Calculated properties

Q: What does scalar-relativistic r2SCAN give for an isolated neutral Ag–Ir atom pair (lowest-energy spin-unrestricted solution found)?
A: The difference between the numbers of majority- and minority-spin electrons at 2.2 Å is 2 and the difference between the numbers of majority- and minority-spin electrons at 2.4 Å is 2.

Q: What does r2SCAN give for hexagonal wurtzite Al0.67Sc0.33N having Ca on 12.5% of its cation sites and compensating vacancies on 4.17% of its N sites (cell and ions relaxed to zero stress, single Al26Sc16Ca6N46 SQS cell)?
A: The static relative permittivity εr normal to c at constant strain is 10.34 and the c-axis static dielectric constant, strain-clamped is 16.08.

Task: estimate the r2SCAN with semicore states result for an O atom (bonded to 1 In, 2 Ga and 1 Zn at 1.91 to 2.34 Å) in amorphous InGaZnO4 (cooled at 270 K/ps) (defect-free, quenched sample 4) (remark: such values missed their lab check; a learned potential made the glass).
Answer: oxygen-17 quadrupolar coupling C_Q 2.33 MHz

Q: What does HSE06 give for Ni on Si's site in 4H-SiC (space group P63mc) (4H polytype, charge -1, spin 3/2, on the hexagonal site of Si, about C3v symmetry, nucleus: Si with 4 C at 1.85 to 1.90 Å, 3.08 Å from the atom with the most spin, mean of 3 alike)?
A: The Voronoi atomic spin population ρ is 0.015 electrons, the net p-electron spin within the atom's projector augmented-wave sphere is 0.002 electrons and the d-orbital spin population in the atom's PAW sphere is 0.005 electrons.

Q: What does r2SCAN+rVV10 give for the reaction Si2H6(g) → Si2H5* + H* (dissociative adsorption) at the two atoms of one dimer (bare Si and bare Si) on clean Si(001)-2×1 with one Sn atom just underneath the site (2.36 nm² surface cell)?
A: The d(Si–Si) at the TS (bond formed) is 2.77 Å, the d(H–Si) at the TS (bond formed) is 1.59 Å, the TS bond length of the Si–H bond that is cleaved is 1.75 Å and the lower bound on ν‡ (imaginary mode, absolute value) is 138 cm^-1.

Q: What does a mean-field microkinetic model on RPBE//rev-vdW-DF2 (worse than guessing on published processes) give for thermal ALD of TaSi2 on Si-terminated TaSi2(10-12) from TaI5, then SiH3Cl (doses: 10 Pa for 2 s then 100 Pa for 10 s, with 5 s purges) (remark: this model missed its lab check; growth from the precursor alone may be false; saturation is unsure, as dense layers rebuild the surface; no growth of TaSi2; that may be false, as this functional puts deposition too far uphill)?
A: The net Si gain per ALD cycle at a substrate temperature of 100 °C is 0.00 atoms/nm², the net Ta gain per ALD cycle at a substrate temperature of 100 °C is 0.00 atoms/nm², the net Si gain per ALD cycle at a substrate temperature of 200 °C is 0.00 atoms/nm² and the net Ta gain per ALD cycle at a substrate temperature of 200 °C is 0.00 atoms/nm².

Task: estimate the RPBE//rev-vdW-DF2 result for the reaction BH2* → BH* + H* on Ru(10-15).
Answer: activation energy from the adsorbed reactant 0.14 eV

Task: estimate the HSE06+rVV10 on r2SCAN+rVV10 geometries result for one Sb atom on a free-standing 1H-WSe2 sheet with an O impurity on one Se site of the upper surface (remark: not checked against measurements; assumes that the spin changes freely).
Answer: top-to-bottom penetration barrier (Eb) from the as-landed adsorbed state 4.91 eV and energy barrier for penetration through the sheet from below, measured from the landing site 4.75 eV

Task: estimate the a mean-field microkinetic model on r2SCAN+rVV10//rev-vdW-DF2 (worse than guessing on published processes) result for thermal ALD of CuAl2 on Al-terminated θ-CuAl2(001) from Cu(hfac)(vtms), then Al(CH3)3, then H2 (doses: 10 Pa for 2 s then 100 Pa for 10 s then 100 Pa for 10 s, with 5 s purges, hfac: hexafluoroacetylacetonate, vtms: vinyltrimethylsilane, SiC5H12) (remark: this model missed its lab check; the model has no sink for the precursor's carbon, so any that stays limits growth; saturation is unsure, as dense layers rebuild the surface; no growth of CuAl2, with solid Al2O3 favoured; that may be false, as this functional puts deposition too far uphill; the co-reactant alone keeps depositing its own metal; not yet steady).
Answer: net Al gain per ALD cycle at a substrate temperature of 300 °C 0.74 atoms/nm² and net Cu gain per ALD cycle at a substrate temperature of 300 °C 0.043 atoms/nm²

Task: estimate the ωB97M-V//ωB97X-D3(BJ) result for gaseous VCl3(NCO) (name: trichloro(isocyanato)vanadium).
Answer: V(3d) character of the attached electron's orbital at the anion's equilibrium geometry 71 %, Cl(3p) character of the attached electron's orbital at the anion's equilibrium geometry 18 % and root-mean-square orbital radius r_rms of the excess electron (relaxed anion) 1.5 Å

Q: What does rev-vdW-DF2//r2SCAN+rVV10 give for the reaction [CH3S]* + Mo(CO)6 → [CH3S]Mo(CO)5* + CO at a full inhibitor layer of methanethiol (bound by MeSH + OH* → CH3S* + H2O; 4.5 per nm²) on amorphous Al2O3 surface bearing 7.2 OH groups per nm² (1.11 nm² supercell) (remark: not checked against measurements; one patch of a glass that a learned potential made; the slab has a lower form)?
A: The ETS relative to the separated reactants is 0.75 eV, the barrier height measured from the adsorbed state is 1.29 eV, the final-state energy with products adsorbed, relative to reactants at infinite separation is 0.44 eV and the reaction energy to the fully separated products, referenced to the separated reactants is 0.44 eV.

Task: estimate the PBEsol result for randomly placed B atoms on C sites in WC (space group P-6m2) (11.8 per 100 lattice sites, or 24% of the C sites).
Answer: density of states at the Fermi level 0.29 states/(eV atom)

Q: What does rev-vdW-DF2 on r2SCAN+rVV10 geometries give for one N2 molecule in densified amorphous SiO2 (remark: not checked against measurements; the glass is a bond-switching model)?
A: The energy barrier for permeation from the gas phase to the highest saddle point on the most favourable path through the glass, median across 5 simulation cells is 2.09 eV and the median percolation barrier for diffusion through 5 glass cells, each measured from its deepest site is 2.08 eV.

Q: What does r2SCAN give for a Ga atom (neighbours O at 1.80, 1.83, 1.85 and 1.86 Å; nearest metal Ga at 2.99 Å; 3.25 Å from the defect) at an O vacancy (charge +1; the missing O was bonded to 3 Ga; nearest metals Ga at 1.9 Å, Ga at 2.2 Å, Ga at 2.3 Å, Ga at 3.3 Å and Ga at 3.4 Å) in am-Ga2O3 (remark: not checked against measurements; a learned potential made the glass; this method's Ga and In couplings were 30 to 70% too small in two measured radicals; the isotropic part lacks core polarization; this form is never the stable one in HSE06)?
A: The ⁶⁹Ga Fermi-contact hyperfine constant is -15.5 MHz, the smallest-magnitude ⁶⁹Ga A-tensor principal value is -14.2 MHz, the principal ⁶⁹Ga HFCC (middle in magnitude) is -16.1 MHz and the ⁶⁹Ga HFC tensor principal value of greatest magnitude is -16.3 MHz.

Task: estimate the PBEsol (partly with r2SCAN force constants) + T-matrix and Boltzmann transport result for the B_i defect in cubic C (carbon) (space group Fd-3m) (defect charge +1, concentration 1e20 cm⁻³, carrier-phonon scattering not included) (remark: the same calculation in r2SCAN missed its lab check on dopants that give free carriers; from a small supercell, whose images affect the defect strongly).
Answer: lattice thermal conductivity at 300 K with a boundary scattering length of 20 nm 61.2 W/mK, lattice thermal conductivity at 300 K with a boundary scattering length of 100 nm 152 W/mK and lattice thermal conductivity at 300 K with a boundary scattering length of 1000 nm 267 W/mK

Q: What does r2SCAN+rVV10 give for the reaction N-H* + MoCl5 → N-MoCl4* + HCl on amorphous Si2N2O substrate exposing 1.7 NH2, 3.4 OH and 3.4 NH sites per square nanometer (1.18 nm² supercell) (remark: not checked against measurements; its edge-sharing tetrahedra may be unusually reactive; one patch of a glass that a learned potential made; the slab has a lower form)?
A: The reaction energy to the fully separated products, referenced to the separated reactants is -0.39 eV.

Q: What does r2SCAN + Landauer transport give for the asymmetric 48.9° grain boundary (1 -4 0)/(-10 -2 7) (Σ51) in fluorite AuAl2 (remark: this method missed its lab check on pure metals' clean boundaries)?
A: The area-specific resistance is 1.23 fΩ m², the average electron reflection coefficient, incident from the (1 -4 0) grain is 47.7 %, the average electron reflection coefficient, incident from the (-10 -2 7) grain is 47.0 % and the G/A (Landauer) is 0.3835 ×10¹⁵ S/m².

Q: What does ωB97M-V//ωB97X-D3(BJ) give for the gas-phase protolysis Rh(Me-amd)(CO)2 + HCOOH → Rh(HCOO)(CO)2 + HMe-amd (HMe-amd: N,N'-dimethylacetamidine, Me-amd: N,N'-dimethylacetamidinate)?
A: The Eckart tunneling correction factor for the highest transition state at 100 °C is 1, the Eckart tunneling correction factor for the highest transition state at 200 °C is 1, the Eckart tunneling correction factor for the highest transition state at 300 °C is 1 and the Eckart tunneling correction factor for the highest transition state at 400 °C is 1.

Task: estimate the PBEsol + non-self-consistent spin-orbit coupling on rescaled r2SCAN geometries result for a freestanding [111]-oriented nanowire, 1.19 nm in diameter, of cubic W (wolfram) (space group Im-3m) (19 atoms per unit cell, T = 300 K, transport along the wire axis) (remark: not checked against measurements).
Answer: G_ball (ΔEF = -0.2 eV) 15.5 G₀, G_ball (ΔEF = -0.1 eV) 14.6 G₀, G_ball (ΔEF = +0.1 eV) 17.1 G₀ and G_ball (ΔEF = +0.2 eV) 16.3 G₀

Task: estimate the r2SCAN+rVV10 result for tetragonal (P42/nmc) HfO2:Al with Al at a cation-site fraction of 6.25% and compensating V_O at an O-site fraction of 1.56% (cell and ions relaxed to zero stress, single Hf30Al2O63 SQS cell) (remark: not checked against measurements; the tetragonal cell is distorted, and is tetragonal only on average).
Answer: one third of the trace of the optical dielectric tensor 4.63

Q: What does r2SCAN (VASP) give for manganese on a gallium site at an antiphase domain boundary lying on (110) in cubic GaP (gallium monophosphide) (space group F-43m) (with an in-plane translation away from the ideal structure, q = -1) (remark: not checked against measurements; the reference site may not be converged)?
A: The E_seg at the site nearest the fault plane, negative for binding is 0.479 eV and the ΔE_seg (most favorable site near the fault, negative = segregation favored) is -0.125 eV.

Q: What does ωB97M-V/C-PCM//B3LYP-D4 with no outer waters give for the exchange reaction C2H5NO2 + [Sb(OH)4]⁻ ⇌ H2O + [Sb(C2H4NO2)(OH)3]⁻ in aq. solution (ligand, in any protonation state: glycinate) (remark: not checked against measurements, and ωB97M-V/SMD's mean absolute error on binding constants is 8.1 log units)?
A: The log10 equilibrium constant (25 °C) is 5.7.

Q: What does r2SCAN + transition-state theory with a kT/h prefactor give for a Si₂O≡Si• centre near the interface of SiO2 on Si0.75Ge0.25(001) pseudomorphically strained to Si (0.7 Å into the Si0.75Ge0.25 from interface 2, total charge 0, reaction: Si-H + HF → Si-F + H2) (remark: one path at one site in one model; an end point may not be fully relaxed; not checked against measurements)?
A: The order of magnitude, log10(k/s⁻¹), of the forward rate with zero-point vibrational energy correction at 125 °C is -1.2 and the order of magnitude, log10(k/s⁻¹), of the forward rate with zero-point vibrational energy correction at 400 °C is 4.8.

Task: estimate the optB88-vdW//rev-vdW-DF2 result for the splitting of SiCl2SiCl3* into SiCl3* and SiCl2* on the silicon-terminated (021) face of ZrSi2 (c the shortest axis, b the longest) (remark: not checked against measurements).
Answer: reaction energy at infinite separation of the adsorbed species -0.69 eV

Q: What does rev-vdW-DF2 give for the reaction CHC* + O* → C2* + OH* on Rh(111) (remark: this method missed its lab check)?
A: The activation energy relative to the separately adsorbed reactants is 1.72 eV.

Task: estimate the ωB97M-V//ωB97X-D3(BJ) result for gaseous La(SiH3)Cl (name: chloro(silyl)lanthanum) (remark: not checked against measurements).
Answer: adiabatic ionization energy (AIE) 5.71 eV

Task: estimate the harmonic transition-state theory on rev-vdW-DF2 result for the reaction cyclo[C(CH2CH3)(SiI)CHCHCHCH]* → (EtCp)* + SiI* on Ni/Si-terminated NiSi(111) (remark: this method missed its lab check on barriers).
Answer: log10 of the rate constant of the forward reaction in s⁻¹ at 200 °C 6.3, log10 of the rate constant of the forward reaction in s⁻¹ at 300 °C 7.7, log10 of the rate constant of the forward reaction in s⁻¹ at 400 °C 8.7 and log₁₀(k_−1/s⁻¹), reverse step, per site with θ = 1 for each reacting adsorbate, T = 300 °C -1.6

Task: estimate the r2SCAN result for SiGe (F-43m) with C on 0.926% of the Si sites (2.2×10²⁰ cm⁻³) (ordered alloy, periodic array of neutral dopants, at the undoped r2SCAN lattice, no spin-orbit coupling) (remark: not checked against measurements).
Answer: height of the L valley above the bottom of the conduction band in the pure host 0.421 eV and L-valley energy relative to the conduction band edge (doped minus undoped) -0.052 eV

Q: What does PBEsol on HSE06 geometries give for N on Ge's site in diamond-cubic Ge (space group Fd-3m) (at the measured lattice, charge 0, spin 1/2, about C3v symmetry, nucleus: Ge with 4 Ge at 2.45 to 2.47 Å, 6.35 Å from the atom with the most spin, mean of 6 alike) (remark: probably depends on the cell's size; sensitive to the k-mesh)?
A: The Voronoi atomic spin population ρ is 0.010 electrons.

Q: What does optB88-vdW//rev-vdW-DF2 give for CH3CH(CH3)O adsorbed on Si-terminated C49-TiSi2(021) (axes a < c < b) (remark: the same calculation in rev-vdW-DF2 missed its lab check)?
A: The formation energy E_f with respect to gaseous CH4, H2O and H2 is 0.32 eV.

Q: What does r2SCAN give for wurtzite AlN with Zn on 16.7% of the cation sites and Ti on 16.7% of the cation sites ((0001) film at -3% biaxial strain, one quasi-random Al32Zn8Ti8N48 cell, single domain) (remark: not checked against measurements)?
A: The piezoelectric stress coefficient e33 is 0.82 C/m², the piezoelectric stress coefficient e31 is -0.69 C/m², the piezoelectric stress coefficient e15 is -0.42 C/m² and the piezoelectric modulus e31,f of a laterally clamped film is -0.97 C/m².

Q: What does r2SCAN-D4//ωB97X-D3(BJ) give for the reaction Fe(C2H4)(CO)3(g) → Fe(CO)3(g) + C2H4(g) (remark: not checked against measurements; a ground state's spin is unsure)?
A: The bond dissociation energy (BDE) at 0 K is 1.31 eV.